Q: What does r2SCAN meta-GGA give for F on O's site next to S on O's site in monoclinic HfO2 (P21/c) (charge +1, on the O site with 3 Hf at 2.04 to 2.14 Å)?
A: The Bader charge on a single Hf atom at 3.7 Å from the defect centre is 2.56 e, the Bader charge on a single O atom at 3.9 Å from the defect centre is -1.35 e, the Bader charge on a single O atom at 4.4 Å from the defect centre is -1.34 e and the Bader charge on a single O atom at 5.6 Å from the defect centre is -1.33 e.